First-principles data

compound  symmetry  system  functional  remark  result
Li3LaBi2  P-3m1  (0001) biaxial strain, ε = +2%  PBEsol  without LO-TO splitting  highest phonon wavenumber at q = 0 (without LO–TO splitting) 336 cm-1
HfCoSi  F-43m  at the lattice parameters of VCoSi  WC  -  DOS within ~0.2 eV of E_F 1.662 states/eV per atom; average Fermi velocity 1.731 10⁵ m/s; maximum atom-resolved spin moment 0.001 μ_B
Ga3AlP2As2  Pmm2  +2% axial strain along [001] at fixed cross-section  HSE06@PBE  -  computed band gap 1.69 eV
In2GaAlS6  P-6m2  P = 2 GPa  HSE06@PBE  -  computed minimum direct band gap 1.473 eV
Ta3VO10  Pm  -1.5% biaxial strain in the (100) plane  r2SCAN  -  mean atomic volume 13.1 Å³ per atom
FeCoNi2  Pmmm  -  PBEsol  not the ground state  magnetic moment per atom 0.00 μB/atom
CdZn3SeTe3  P3m1  at 1.5 GPa  MACE-MPA-0 (machine-learned potential)  without LO-TO splitting  highest phonon wavenumber at q = 0 (without LO–TO splitting) 191 cm-1
NaBrF6  R-3  -  SevenNet-l3i5 (machine-learned potential)  without LO-TO splitting  highest phonon wavenumber at q = 0 (without LO–TO splitting) 552 cm-1